Calculated properties

Calculations on an ordered monolayer of the sulfonic acid C12H26O3S (R-SO3H → RSO3* + ½ H2, R = dodecyl) on clean copper (111) surface (1-molecule cell, 3.64 molecules/nm²) with rev-vdW-DF2 (remark: this kind of calculation missed its lab check; such changes were mostly too negative) yield a change in work function after coating (Δφ) of -0.35 eV.